First-principles data

Crystal & Method & Remark & E$_{a}$ from the adsorbed reactant [eV] \\
\hline
elementary step *Si(CH$_{3}$)$_{3}$(OC(CF$_{3}$)(CHC(CF$_{3}$)(O))) → *Si(CH$_{3}$)$_{2}$(OC(CF$_{3}$)(CHC(CF$_{3}$)(O))) + *CH$_{3}$ over Ru(0001) & RPBE//rev-vdW-DF2 & the reactant is unbound in this method, so this means little & 1.07 \\